Simulation summary

Ir(111) bearing 3.9 terrace F per nm², etch step *IrF + *F → IrF2(g) (the Ir is an adatom, and takes F from the terrace), surface area of 1.02 nm² per cell by r2SCAN+rVV10 (remark: a structure isn't fully relaxed) => Ir-F distance at the transition state (a bond that the reaction forms) 2.14 Å, lower bound on the transition state's imaginary frequency 39 cm-1